First-principles data

tetragonal BiCa₂MgN (P4/mmm, No. 123), positive charge carriers (holes) by HSE06 + spin-orbit coupling => peak thermoelectric power factor per relaxation time at room temperature 1.8 ×10¹⁰ W/(m K² s), peak thermoelectric power factor per relaxation time at 600 K 6.3 ×10¹⁰ W/(m K² s), peak thermoelectric power factor per relaxation time at 900 K 13 ×10¹⁰ W/(m K² s)
orthorhombic Ca₃GaP₃ (Cmce, No. 64) by DFT-r2SCAN => maximum phonon frequency 365 cm-1, highest LO phonon frequency at Γ 365 cm-1, ⟨ω_ph⟩ 196 cm-1, Debye temperature from the mean phonon frequency 375 K, width of the largest phonon bandgap 9 cm-1, energy of zero-point lattice vibrations 36.4 meV/atom
La6MgSn2S14 (P3) by DFT-r2SCAN => single-crystal elastic constant C15 1.4 GPa
orthorhombic BiCa₂SbZn (Cmc2₁, No. 36) by r2SCAN+rVV10 and r2SCAN => max. thickness-shear k² 12.3 %, max. e31,f (clamped film) 1.07 C m⁻², highest figure of merit for piezoelectric energy harvesting 4.3 GPa
AlMo4S8 (F-43m) by DFT-r2SCAN (remark: In frozen waves, with the same functional and other k-points, the mode nearest to the one at 170 cm⁻¹ lies at 156, so that frequency is doubtful) => dω/dP of the highest-frequency phonon 2.2 cm-1/GPa, mode Grüneisen parameter of the highest-frequency phonon 0.45, minimum mode Grüneisen parameter γ_min (ω ≥ 50 cm-1) 0.4, incompressibility 98 GPa
orthorhombic Mn₃V₂O₈ (manganese orthovanadate) (Cmce, No. 64) by r2SCAN+U => saturation magnetization 0.38 T
cubic MgS₄Zn₃ (P4̄3m, No. 215), electrons in the conduction band by r2SCAN + spin-orbit coupling => peak thermoelectric power factor per relaxation time at room temperature 1.9 ×10¹⁰ W/(m K² s), peak thermoelectric power factor per relaxation time at 600 K 5.2 ×10¹⁰ W/(m K² s), peak thermoelectric power factor per relaxation time at 900 K 9.2 ×10¹⁰ W/(m K² s)
triclinic BaCuO₄ (P1̄, No. 2) by DFT-r2SCAN => volume 14.9 A^3/atom
trigonal MgSb₄Te₇ (P3̄m1, No. 164), T/K = 300 by r2SCAN+rVV10 => 50% thermal conductivity accumulation frequency at 100 nm grain size 43 cm-1, 90% thermal conductivity accumulation frequency at 100 nm grain size 107 cm-1
B19 MoRh (Pmma) by DFT-r2SCAN => maximum phonon frequency 254 cm-1, ⟨ω_ph⟩ 176 cm-1, Debye temperature from the mean phonon frequency 337 K, width of the largest phonon bandgap 0 cm-1, energy of zero-point lattice vibrations 32.7 meV/atom, mass-specific isochoric heat capacity at 298 K 0.236 kJ/(kg K)
rhombohedral Bi₂CaMnO₆ (R3, No. 146) by r2SCAN+U => Ca-projected mean phonon frequency 263 cm-1, Bi-projected mean phonon frequency 93 cm-1, Mn-projected mean phonon frequency 327 cm-1, O-projected mean phonon frequency 380 cm-1
trigonal K₄O₁₂Zr₅ (P3̄m1, No. 164) by DFT-r2SCAN => ΔH_f -3.19 eV atom⁻¹
wurtzite GaP (P63mc) by DFT-r2SCAN => lattice dilation term of the bandgap temperature coefficient at room temperature -0.03 meV/K, lattice expansion contribution to the zero-point renormalization of the band gap -14 meV, lattice-expansion term of the band-gap renormalisation at room temperature -18 meV
LiBaGe2 (Pnma) by DFT-r2SCAN => a-axis resistivity at room temperature 22 μΩ cm, ρ_b(300 K) 26 μΩ cm, electrical resistivity along the c axis at room temperature 360 μΩ cm
tetragonal In₂SSe₂ (I4₁md, No. 109) by r2SCAN and r2SCAN+rVV10 (remark: signs depend on the cell's orientation) => electronic contribution to the Pockels coefficient r33 -1.85 pm/V, electronic contribution to the Pockels coefficient r13 0.74 pm/V, electronic contribution to the Pockels coefficient r51 0.77 pm/V
tetragonal As₂Hf₃Ni₄Sb₂ (I4̄2m, No. 121), T/K = 300 by DFT-r2SCAN => κ_lat 6.5 W m-1 K-1, isotopically pure lattice thermal conductivity 6.6 W m-1 K-1, κ_L at 100 nm grain size 3.7 W m-1 K-1, thermal diffusivity of the lattice 3.1 mm²/s, volumetric specific heat at constant volume 2.11 MJ/(m³ K), specific-heat-weighted anharmonic phonon linewidth in percent of frequency 0.83